Simulation summary

Na2BiSbO4 (space group C2), F substituting for O (3-fold site), 1 in 16 / r2SCAN / energy of substitution: -0.47 eV
La4SbSe3 (space group Pmmm), Cl substituting for Se (site 2 of 2), 1 in 12 / r²SCAN+D3(BJ)-ATM (remark: doubtful: it includes the strain energy of another functional's geometry) / energy of substitution: 0.86 eV
Ir3Si2 (space group P-3m1), Mn substituting for Ir (11-fold site), 1 in 18 / PBEsol / energy of substitution: 1.03 eV
InS (space group No. 58), gallium substitutional on indium (GaIn), 1-in-16 replacement / MACE-MPA-0+D3(BJ) (machine-learned potential) (remark: doubtful: it relaxed to a cell whose proportions differ from the given one's by over 8%) / energy of substitution: 0.13 eV
MnFeAs (space group F-43m), Zn substituting for Mn, 1 in 8 / PBEsol (remark: doubtful) / energy of substitution: 0.27 eV
Ca4AsBiO (space group I4mm), H substituting for O, 1 in 5 / r2SCAN / energy of substitution: 5.98 eV
chalcopyrite CuGaS2, sodium substitutional on gallium (NaGa), 1-in-8 replacement / r2SCAN / energy of substitution: 1.06 eV
Ta5Mo3 (space group C2/m), Nb substituting for Ta (site 3 of 3), 1 in 15 / r2SCAN / energy of substitution: 0.08 eV
Sr2Zn4AlSn3 (space group C222), In substituting for Zn (site 2 of 3), 1 in 12 / PET-MAD-S 1.6 (machine-learned potential) / energy of substitution: 0.31 eV
Ba5Pt2In (space group Fmmm), Zn substituting for In, 1 in 4 / r2SCAN / energy of substitution: 1.10 eV
Zn4S3Se (space group P63mc), As substituting for Se, 1 in 6 / PBEsol / energy of substitution: 1.92 eV
SrIrIn4 (space group No. 51), lead substitutional on indium (PbIn) (next to 2 Ir), 1-in-16 replacement / PBEsol / energy of substitution: 0.78 eV
Ba2LaNbO6 (space group No. 12), phosphorus substitutional on oxygen (PO) (5-fold site), 1-in-24 replacement / MACE-MPA-0+D3(BJ) (machine-learned potential) / energy of substitution: 6.24 eV
ordered Sn0.4Ge0.6 (space group No. 5), antimony substitutional on tin (SbSn) (next to 2 Ge and 2 Sn), 1-in-12 replacement / LDA (remark: doubtful: it includes the strain energy of another functional's geometry) / energy of substitution: 0.58 eV
La5CoSn (space group No. 123), nickel substitutional on cobalt (NiCo), 1-in-4 replacement / BEEF-vdW (remark: doubtful: it includes the strain energy of another functional's geometry) / energy of substitution: -0.37 eV
wolframite InTaO4, zinc substitutional on indium (ZnIn), 1-in-4 replacement / r²SCAN+rVV10 / energy of substitution: 3.12 eV
B1 NbC, lead substitutional on niobium (PbNb), 1-in-16 replacement / PBEsol / energy of substitution: 7.88 eV
MgVO3 (space group Cmcm), Mn substituting for Mg, 1 in 6 / r²SCAN+rVV10 / energy of substitution: 2.10 eV
SrMg4La5 (space group No. 123), zirconium substitutional on lanthanum (ZrLa) (8-fold site), 1-in-20 replacement / r²SCAN+SOC (remark: doubtful: it includes the strain energy of another functional's geometry) / energy of substitution: 0.82 eV
Ga3Al2PAs4 (space group No. 1), tellurium substitutional on arsenic (TeAs) (site 4 of 4), 1-in-12 replacement / r2SCAN / energy of substitution: 1.44 eV
Zn2SiO4 (space group I-42d), Sc substituting for Zn, 1 in 8 / HSE06 / energy of substitution: -2.27 eV
AgInSe2 (space group R-3m), Be substituting for In, 1 in 7 / r²SCAN+D4 / energy of substitution: 1.02 eV
CuAu-type CuInS2, cobalt substitutional on indium (CoIn), 1-in-8 replacement / PBEsol (remark: doubtful: it includes the strain energy of another functional's geometry) / energy of substitution: 1.04 eV
KBaSb (space group F-43m), Si substituting for Sb, 1 in 8 / PBEsol+D3(BJ) (remark: doubtful: it includes the strain energy of another functional's geometry) / energy of substitution: 2.71 eV